Compound & Space group & Functional & Electronic density of states near the Fermi level (within about 0.2 eV) [states/eV per atom] & Fermi velocity averaged over the Fermi surface [10⁵ m/s] \\
\hline
Ni2AlSb & No. 25 & PBE & 0.413 & 4.917 \\